Calculated properties

Within PBEsol, CaSiTeO6 in P-6c2 (uniaxial strain ∥ [0001]: +4.5%, transverse dimensions constant) is found to have an energy difference ΔE with respect to the unstrained lattice of 11.05 meV/atom and a uniaxial stress (tension positive) of 6.319 GPa.